Simulation summary

When the reaction O-Fe(C5H5)* + O3 → O-Fe(C5H5O3)* (oxidant's insertion; following O-H* + FeCp2 → O-Fe(C5H5)* + CpH; the grafted Fe is bonded to one O and one OH of the surface) on OH-terminated α-cristobalite SiO₂(101), 4.9 single SiOH/nm² (slab model with a 1.63 nm² lateral cell) is calculated with transition-state theory on r²SCAN+rVV10 (remark: not checked against measurements; a barrierless path may exist; one determinant describes ozone poorly), the log10[k(100 °C)/s⁻¹], starting from an intermediate is 8.1, the log10[k(200 °C)/s⁻¹], starting from an intermediate is 8.9, the log10[k(300 °C)/s⁻¹], starting from an intermediate is 9.5 and the log10[k(400 °C)/s⁻¹], starting from an intermediate is 9.8.